{"compound": "B20 CoSi", "system": "Au atom occupying a Si lattice site (Au_Si), 1 of 16 replaced", "method": "PBEsol+SOC", "largest spin moment on one atom [μB]": 0.106, "largest orbital moment on one atom, in size [μB]": 0.003}
{"compound": "Sn2ZnHf6", "system": "thin film exposing the (10-10) face, thickness t ≈ 13 Å (ordered-cell indices), Pb substitution at the outermost Sn sites", "method": "vdW-DF3-opt2", "remark": "doubtful: the average over energy may be far from the value at the Fermi level itself, and can even change the other way", "density of states within about 0.2 eV of the Fermi level [states/eV per atom]": 1.067}